Calculated properties

With RPA on RPBE's orbitals, for r2SCAN's lowest face, we obtain for orthorhombic MoP2 [Cmc21] a surface energy in the random phase approximation of 1.72 J/m2.
With r2SCAN, we obtain for La12Ni6Ge [Im-3] a bulk elastic modulus of 39 GPa.
Calculations on ZnMoO4 [P2/c] with r2SCAN yield a hole polaron level depth (ε_pol − E_VBM) of 1.48 eV and a STH binding energy of 0.423 eV.
Calculations on Zn3Al2S6 [C2] with HSE06 yield a calculated band gap of 3.90 eV.
With r2SCAN, we obtain for monoclinic Zr24W7N48Se [Cm] an average volume per atom of 12.5 Å3/atom.
With r2SCAN, we obtain for orthorhombic SmRhBi [Pnma] a shear modulus of 33 GPa and a modulus of elasticity of 90 GPa.
With HSE06, we obtain for triclinic AgCdF6 [P-1] a calculated band gap of 1.88 eV.
With r2SCAN+rVV10, we obtain for cubic Ca4Sb3 [I-43d] a shear modulus of 21 GPa and a modulus of elasticity of 55 GPa.
With r2SCAN+rVV10, we obtain for the rhombohedral Sc8C3N (01-15) surface [R-3m] a surface energy σ of 1.58 J/m2.
With r2SCAN, we obtain for PbZnIn2O6 [R3] a mass per unit volume of 7.91 g/cm3, a decomposition energy (negative if stable) of 32 meV per atom and a cohesive energy of the solid of 4.10 eV atom⁻¹.
Calculations on cubic LiWRu2 [Fm-3m] with r2SCAN yield a shear modulus of 92 GPa and a modulus of elasticity of 245 GPa.
Calculations on the (10-1) surface of Bi4Sb3Te [Pm] with r2SCAN+rVV10 yield a surface energy σ of 0.37 J/m2.
With r2SCAN, we obtain for cubic Fe5Co3 [Im-3m] a specific surface energy of the easiest face in its most favourable termination of 2.69 J/m2 and a Φ (lowest-energy face, lowest-energy termination) of 4.94 eV.
Calculations on the tetragonal Hf3Si (130) surface [P42/n] with r2SCAN+rVV10 yield a work function φ of 3.78 eV.
With r2SCAN, against HSE06's band edges, we obtain for Ga on Hf's site in HfSnS3 [Pnma] (remark: relaxed again to a volume 10% larger than its try's) a donor ionization energy ΔE_D from the conduction band edge of 1.65 eV, a depth of the defect's deepest level from the nearer band edge of 0.24 eV and an ionisation energy of the Ga acceptor (E_A − E_VBM) of 0.24 eV.
Calculations on monoclinic LaLu31O32(O2)16 [Cm] with r2SCAN yield a magnetic moment per atom of 0.00 μB per atom.
Calculations on monoclinic CdZn11Mo12O48 [C2] with r2SCANh yield a calculated E_gap with SO coupling of 3.41 eV, a mass per unit volume of 5.78 g/cm3 and a decomposition energy (negative if stable) of 8 meV per atom.
Calculations on the (11-20) surface of YMo6Se8 [R-3] with RPBE yield a DFT (RPBE) adsorption energy for H* of 0.41 eV, a *OH adsorption energy ΔE from RPBE of -0.69 eV and a RPBE-calculated ΔE_ads(H) − ΔE_ads(OH) of 1.10 eV.
Calculations on Ga7AlO12 [P-1] with HSE06 yield an electron Fermi-surface complexity factor calculated with the HSE06 hybrid functional of 1, a smallest principal electron effective mass (HSE06) of 0.29 mₑ, a largest principal electron effective mass (HSE06) of 0.30 mₑ, an assured HSE06 conduction-band complexity factor of 1, an assured DOS mass m_d* for electrons from HSE06 of 0.29 mₑ and a HSE06 minimum same-k energy spacing from the lowest conduction band to the next near the conduction band minimum (up to 5 eV) of 3.09 eV.
With r2SCAN, we obtain for the tetragonal TbAg8Al4 (110) surface [I4/mmm] a surface energy σ of 1.21 J/m2.
Calculations on monoclinic SrTiGeO5 [P21/c] with r2SCAN+rVV10 yield a magnetic moment per atom of 0.00 μB per atom.
Calculations on MoCoB [Pnma] with RPBE yield a DFT (RPBE) adsorption energy for H* of -0.711 eV, a *CO adsorption energy ΔE from RPBE of -1.80 eV and a RPBE-calculated ΔE_ads(H) − ΔE_ads(CO) of 1.09 eV.
Calculations on the rhombohedral BaPb(BO3)2 (10-14) surface [R-3] with r2SCAN yield an ionisation energy of 6.05 eV.
Calculations on La2Zr2O7 [Fd-3m] with an optimally tuned hybrid (PBE-based, with a spin-orbit correction) yield a calculated smallest vertical gap minus fundamental gap at the optimally tuned hybrid level of 0.00 eV.